Calculated properties

1. Ga4As3Bi [P-43m]: r²SCAN enthalpy of formation -0.29 eV/atom
2. AlGa6Sb3As4 [Imm2]: PET-MAD-S 1.6 (machine-learned potential) enthalpy of formation -0.36 eV/atom